Calculated properties

* Hf3Ti2In in Cmmm, at 3 GPa: r2SCAN (remark: without LO-TO splitting) top zone-centre optical mode 236 cm^-1
* PdPtH$_{6}$ in R$\bar{3}$, No. 148, -0.8% biaxial strain parallel to (10$\bar{1}$0): PBEsol (remark: without LO-TO splitting) top zone-centre optical mode 1982 cm^-1
* CrMn$_{2}$Ni in Fm$\bar{3}$m, No. 225, +3.6% biaxial strain parallel to (001): optPBE-vdW (remark: doubtful; without LO-TO splitting) top zone-centre optical mode 251 cm^-1
* L12 HfPt$_{3}$, -0.75% biaxial strain parallel to (001): SG4 (remark: without LO-TO splitting) top zone-centre optical mode 176 cm^-1